First-principles data

1. orthorhombic scandium digermanide (space group Cmcm): HSE06 heat of formation -0.59 eV/atom
2. Ba2In2O5 (space group C2/m): HSE06+BSE real part of the complex refractive index at 589 nm with excitonic effects 2.200
3. triclinic MnMoTa8 (space group P-1): HSE06 average volume per atom 17.1 Å³ per atom
4. tetragonal DyO8V2Y (space group I-4m2): PBEsol+U magnetic moment 0.42 Bohr magnetons per atom